Task: estimate the r²SCAN+rVV10 result for graphite (C) (space group P63/mmc) (+3% biaxial strain in the (0001) plane).
Answer: ε⊥ (normal to the (0001) plane) 0.640 %

Task: estimate the r²SCAN result for SrCu4As2 (space group R-3m) (-1% biaxial strain in the (0001) plane).
Answer: ε⊥ (normal to the (0001) plane) 0.687 %

Q: What does PBEsol give for Pb3Se2Te (space group P-3m1) (under biaxial strain of -0.75% in the (0001) plane)?
A: The ε⊥ (normal to the (0001) plane) is 0.819 %.

Q: What does PBEsol give for Pb3HfZr2O9 (space group P3m1) (under biaxial strain of +1.5% in the (0001) plane)?
A: The ε⊥ (normal to the (0001) plane) is -1.323 %.

Q: What does PBE give for silicon carbide (SiC) (space group P63mc) (under biaxial strain of -0.8% in the (0001) plane)?
A: The ε⊥ (normal to the (0001) plane) is 0.155 %.

Task: estimate the PBE result for berlinite aluminium phosphate (space group P3121) (under biaxial strain of -2% in the (0001) plane).
Answer: ε⊥ (normal to the (0001) plane) 0.624 %

Q: What does PBEsol give for CuPt-ordered In0.5Ga0.5As (under biaxial strain of +4.5% in the (0001) plane)?
A: The ε⊥ (normal to the (0001) plane) is -2.322 %.

Task: estimate the r²SCAN result for CdHgSeTe (space group P3m1) (under biaxial strain of -2% in the (0001) plane).
Answer: ε⊥ (normal to the (0001) plane) 1.647 %

Task: estimate the PBE result for ordered Sn0.2Si0.8C (space group R3m) (under biaxial strain of -1% in the (0001) plane).
Answer: ε⊥ (normal to the (0001) plane) 0.234 %

Task: estimate the PBE result for NiCu3 (space group R-3m) (-1% biaxial strain in the (0001) plane) (remark: doubtful).
Answer: ε⊥ (normal to the (0001) plane) 0.671 %

Q: What does PBEsol give for Mg3SeTe2 (space group P3m1) (under biaxial strain of -1% in the (0001) plane)?
A: The ε⊥ (normal to the (0001) plane) is 0.844 %.

Task: estimate the r²SCAN result for Lu4Ti3O12 (space group R-3) (-3% biaxial strain in the (0001) plane).
Answer: ε⊥ (normal to the (0001) plane) 3.837 %